When C24H28Co2 [P-1] is calculated with r2SCAN+rVV10, the occupation n_3d per Co atom is 7.6, the VBM-referenced center of mass of the occupied Co 3d partial DOS is -1.97 eV, the occupation n_2p per C atom is 3.1, the VBM-referenced center of mass of the occupied C 2p partial DOS is -6.98 eV, the occupation n_1s per H atom is 0.6 and the VBM-referenced center of mass of the occupied H 1s partial DOS is -7.32 eV.
We ran r²SCAN on the barium gold aluminum germanide Ba2Au6AlGe [Immm] and found that its occupation n_4s per Ge atom is 1.6, its centroid of the occupied Ge 4s PDOS (E_F = 0) is -9.35 eV, its occupation n_4p per Ge atom is 3.4 and its centroid of the occupied Ge 4p PDOS (E_F = 0) is -3.84 eV.